First-principles data

compound, space group, system, theory, remark, result, lab value
Cu₃AsS₄, P-43m, "Pd_{Cu}, 8.33% Pd-doped", r²SCAN, -, "unit-cell edge length a 5.276 Å; doped-site bond distance d_avg, averaged over the 4 nearest neighbours 2.349 Å; relative change in volume per atom 0.984 %", -
Nb₂CSb, R-3m, -, r²SCAN, -, formation energy per atom -0.5 eV atom⁻¹, -
trivanadium tetrasulfide (V₃S₄), C2/m, "(010) surface plane, 6.4 Å thick film", PBEsol+DMFT, not the ground state, theoretical energy gap 0.0 eV, -
SrAu₂Al₂, P4/nmm, "(100) surface plane, 4.4 Å thick film", HSE06, doubtful: it includes the strain energy of another functional's geometry, surface energy 0.9 J m⁻², -
Ru₂Ir₉Co, P4/mmm, -, r²SCAN, doubtful, largest atomic spin magnetic moment 1.881 Bohr magnetons, -
Na5HCl4, I4/mmm, "(100) surface, 7.8 Å film", HISS, -, electron affinity χ 1.5 eV, -
Ag₄Cu, C2/m, "(001) surface plane, 11.4 Å thick film", HSE06, doubtful: it includes the strain energy of another functional's geometry, surface energy 0.9 J m⁻², -
Sc₂Rh₆B, Fm-3m, "(111) surface plane, 13.7 Å thick film", PBEsol, -, theoretical energy gap 0.0 eV, -
Ag3Ni3TeO8, C2/m, -, r²SCAN, "doubtful: the average over energy may be far from the value at the Fermi level itself, and can even change the other way", spin polarization near the Fermi level 89.63 %, -
NaAg₂Cl₃, I4/mmm, "Se_{Cl} (next to 5 Ag and 1 Na), 1-in-15 replacement", r²SCAN, -, "unit-cell edge length a 3.909 Å; c-axis lattice parameter 16.91 Å; doped-site bond distance d_avg, averaged over the 6 nearest neighbours 2.718 Å; relative change in volume per atom 0.100 %", -
La2Ni2Au, Cmmm, "Ba substituting for La, 25% Ba", BEEF-vdW, -, "near-Fermi-level density of states (DOS, window half-width ≈ 0.4 eV) 0.775 states/eV per atom", -
FePtSb₆, C2/m, "Co_{Pt}, 1-in-4 replacement", r²SCAN, -, net spin magnetic moment per cell 0.998 Bohr magnetons; largest atomic spin magnetic moment 1.461 Bohr magnetons, -
BaMgH4, Cmcm, "(110) surface, 11.8 Å film", PBEsol+D3(BJ), doubtful: it includes the strain energy of another functional's geometry, surface energy 0.8 J m⁻², -
Ag₂TeI₄, I4/m, "(100) surface plane, 16.0 Å thick film", N12-SX, -, theoretical minimum direct band gap 2.032 eV, -
LiIrF₆, R-3, "Ca_{Li}, 1-in-4 replacement", PBEsol, -, "near-Fermi-level density of states (DOS, window half-width ≈ 0.4 eV) 0.521 states/eV per atom; spin polarization near the Fermi level -84.51 %; net spin magnetic moment per cell 7 Bohr magnetons; largest atomic spin magnetic moment 0.956 Bohr magnetons", -
Ca₂Au₄Zn₃Sn, P-4m2, -, r²SCAN+SOC, -, "near-Fermi-level density of states (DOS, window half-width ≈ 0.4 eV) 0.365 states/eV per atom", -
ZrRhSn, P-62c, "Ag_{Rh} (9-fold site), 1-in-12 replacement", vdW-DF2, doubtful: it includes the strain energy of another functional's geometry, substitutional energy 2.3 eV, -
SnZrO₃, R-3, "sheet, 3 ML", r²SCAN+rVV10, doubtful: the cell may not be fully relaxed, geometric thickness (center to center of the outermost atoms) 17.83 Å; average spacing between neighboring layers 6.724 Å, -
Mg2GeSe4, I-42m, "(101) surface, 5.2 Å film", HSE06, -, theoretical minimum direct band gap 3.424 eV, "bulk Mg2GeSe4 (orthorhombic, Pnma): band gap = 2.02 eV (single crystal)"
strontium peroxide (SrO₂), Immm, -, MACE-MPA-0 (machine-learned potential), -, formation energy per atom -2.1 eV atom⁻¹, "SrO2 (I4/mmm): formation enthalpy = -641.42 kJ/mol, or -2.216 eV/atom (298 K)"
Nb₃V₈Mo, P3m1, "Ta_{Nb} (next to 4 Nb and 12 V), 1-in-9 replacement", HSE12s, -, "near-Fermi-level density of states (DOS, window half-width ≈ 0.4 eV) 0.593 states/eV per atom", -
IrCo₄, I4/m, "(101) surface plane, 8.9 Å thick film", PBEsol, -, "near-Fermi-level density of states (DOS, window half-width ≈ 0.2 eV) 1.512 states/eV per atom; spin polarization near the Fermi level -29.62 %; largest atomic spin magnetic moment 1.835 Bohr magnetons", -
Au₂InSn₃, P-6m2, "Hg_{Au} (next to 1 Au, 1 In and 6 Sn), 1-in-12 replacement", r²SCAN, -, "unit-cell edge length a 4.396 Å; c-axis lattice parameter 18.09 Å; doped-site bond distance d_avg, averaged over the 8 nearest neighbours 2.989 Å; relative change in volume per atom 0.933 %", -
LaRh₂Zn₅, Immm, "In_{Zn} (9-fold site), 1-in-20 replacement", r²SCAN, -, substitutional energy -0.1 eV, -
Cu₃AgGa₂Al₂Te₈, C2, -, HSE06, -, formation energy per atom -0.4 eV atom⁻¹, -
Cu₃Sn, P6₃/mmc, "Co_{Sn}, 1-in-6 replacement", HSE06, doubtful, substitutional energy 0.6 eV, -
TaMoSe₃Te, Pmm2, "neutral Mo_{Ta} (next to 6 Se), simulation box of 24 atoms", r²SCAN+rVV10, doubtful: the cell's symmetry or starting geometry may have kept it from a lower structure, "near-Fermi-level density of states (DOS, window half-width ≈ 0.4 eV) 0.514 states/eV per atom", -
chalcopyrite zinc silicon arsenide, I-42d, "Ge_{Zn}, 25% Ge-doped", r²SCAN, -, "unit-cell edge length a 5.713 Å; c-axis lattice parameter 10.86 Å; doped-site bond distance d_avg, averaged over the 4 nearest neighbours 2.590 Å; relative change in volume per atom 3.262 %", -
Ca3PdGa3Ge2, P-62m, "(10-10) surface, 17.9 Å film", r²SCAN+SOC, -, "near-Fermi-level density of states (DOS, window half-width ≈ 0.2 eV) 0.435 states/eV per atom", -
Ca₂ScBiO₆, P2₁/c, "(010) surface plane, 5.8 Å thick film", r²SCAN, -, surface energy 1.3 J m⁻², -
RbCa2Cl5, Immm, "(100) surface, 10.5 Å film", HSE06, -, mean nearest-neighbour distance 2.785 Å; separation of the film's two opposite outermost atomic planes 9.966 Å; minimum distance between any two atoms 2.631 Å, -
CsKMgPb, Ama2, -, GW (G₀W₀@r²SCAN), -, theoretical maximum gap around the Fermi energy 0.251 eV; theoretical highest occupied to lowest unoccupied eigenvalue gap 0.251 eV, -